We ran WC+SOC on CoPt (Pm-3m) and found that its net magnetization is 1.11 Bohr magnetons per atom. As measured, CoPt (tetragonal, P4/mmm) has a saturation moment per atom of 1.18 μB. We ran PET-MAD-S 1.6 (machine-learned potential) on AsAl3B2N6 (P3m1) (remark: without LO-TO splitting) and found that its ω_max(Γ) is 1064 1/cm.